First-principles data

The Se_B defect in Co2B (cobalt boride) [I4/mcm] (substituted fraction x = 1/8) was studied in PET-OMat-S (machine-learned potential), where its ΔE_sub equals 2.99 eV. Within GGA-PBEsol, the (0001) face of D019 Mg3Sn (thickness t = 13.0 Å) is found to have a computed E_gap of 0.00 eV.